First-principles data

## MoN2 in #187
r2SCAN results
stiffness coefficient c11: 551 GPa
stiffness coefficient c12: 188 GPa
stiffness coefficient c13: 190 GPa
stiffness coefficient c33: 1008 GPa
stiffness coefficient c44: 213 GPa